When a neutral Cu interstitial defect (Cu_i) in brownmillerite Sr2MnGaO5 (supercell of 36 atoms) is calculated with PBEsol, the electronic density of states near the Fermi level (within about 0.4 eV) is 0.067 states/eV per atom, the spin polarization near E_F is 44.44 %, the total spin magnetic moment of the cell is 16.99 μB and the maximum local spin moment is 3.498 μB.

We ran optPBE-vdW on Ti5Al2C3 MAX phase and found that its electronic density of states near the Fermi level (within about 0.4 eV) is 0.368 states/eV per atom.

We ran HSE06 on a neutral Pt monovacancy (V_Pt) (next to 4 Pt and 8 Zn) in Pt3AuZn2 (space group #123) (supercell of 24 atoms) and found that its electronic density of states near the Fermi level (within about 0.4 eV) is 0.258 states/eV per atom.

We ran r2SCAN on La3Ir3Ga2 (space group Cmcm) and found that its electronic density of states near the Fermi level (within about 0.4 eV) is 0.618 states/eV per atom.

When Sr2ZnHg2Al (space group #187) is calculated with PBEsol, the electronic density of states near the Fermi level (within about 0.4 eV) is 0.594 states/eV per atom.

We ran HSE06 on CrIr5 (space group P4/mmm) and found that its electronic density of states near the Fermi level (within about 0.4 eV) is 0.675 states/eV per atom.

We ran r2SCAN+SOC on Nb2VRu6Zn3 (space group #71) and found that its electronic density of states near the Fermi level (within about 0.4 eV) is 0.782 states/eV per atom and its energy of mixing ΔE_mix (reference states: NbRu2Zn and VRu2Zn, both in space group Fm-3m) is 3.516 meV/atom.

We ran N12 on SrAg5 (space group F-43m) and found that its electronic density of states near the Fermi level (within about 0.4 eV) is 0.416 states/eV per atom.